- TiBaAs2 (space group P63/mmc), keeping the BaHfAs2 lattice: vdW-DF2 density of states N(E) averaged over approximately EF ± 0.2 eV 0.362 states/eV per atom
- SiBiS (space group C2/m), keeping the GeBiS lattice: r2SCAN+rVV10 (remark: doubtful: the k-mesh, or the interpolation on it, may be too coarse) density of states N(E) averaged over approximately EF ± 0.2 eV 0.132 states/eV per atom
- TiNbPd8 (space group P4/m), at 6 GPa: PBEsol density of states N(E) averaged over approximately EF ± 0.2 eV 0.883 states/eV per atom
- Pt4ZrHfLi2La2 (space group C222): r2SCAN density of states N(E) averaged over approximately EF ± 0.2 eV 0.645 states/eV per atom, Hill shear modulus 17.26 GPa, Hill-averaged Young's modulus 48.97 GPa, Poisson's ratio (Voigt–Reuss–Hill average) 0.419, isotropic aggregate VP 3.414 km/s, vt (polycrystal) 1.275 km/s
- Mg2CdTe3 (space group I4/mmm): PBEsol density of states N(E) averaged over approximately EF ± 0.2 eV 0.221 states/eV per atom
- PtTe2 (space group P-3m1), (0001) biaxial strain, ε = +1%: HSE06 density of states N(E) averaged over approximately EF ± 0.2 eV 0.301 states/eV per atom, strain energy 2.566 meV per atom, mean in-plane stress σ∥ (positive = tensile) 1.744 GPa
- CrNiGe (space group P63/mmc): mBEEF (remark: not the ground state) density of states N(E) averaged over approximately EF ± 0.2 eV 0.423 states/eV per atom, spin polarisation of the electronic states near the Fermi level 21.31 %, largest local magnetic moment (spin contribution) 3.302 μ_B
- UPSe (space group P4/nmm), +2.4% uniaxial strain along [001], other dimensions held: HSE06 density of states N(E) averaged over approximately EF ± 0.2 eV 0.331 states/eV per atom, spin polarisation of the electronic states near the Fermi level 65.76 %, largest local magnetic moment (spin contribution) 2.390 μ_B, strain energy 26.65 meV per atom, uniaxial stress (tension positive) -0.914 GPa [lab value: unstrained UPSe (ZrSiS type, P4/nmm): ordered moment = 1.4 μB (for U)]
- CoAu5 (space group Cmmm): LDA density of states N(E) averaged over approximately EF ± 0.2 eV 1.185 states/eV per atom, spin polarisation of the electronic states near the Fermi level -74.94 %, largest local magnetic moment (spin contribution) 1.647 μ_B
- PtCoFe (space group P63/mmc): PBEsol density of states N(E) averaged over approximately EF ± 0.2 eV 0.517 states/eV per atom, spin polarisation of the electronic states near the Fermi level -49.20 %, Hill shear modulus 108.1 GPa, Hill-averaged Young's modulus 282.1 GPa, C11 417.6 GPa, C12 163.3 GPa
- GaNi4La2Si3 (space group P-4m2): r2SCAN density of states N(E) averaged over approximately EF ± 0.2 eV 0.663 states/eV per atom
- CaMgCu2P2 (space group P-3m1): r2SCAN density of states N(E) averaged over approximately EF ± 0.2 eV 0.054 states/eV per atom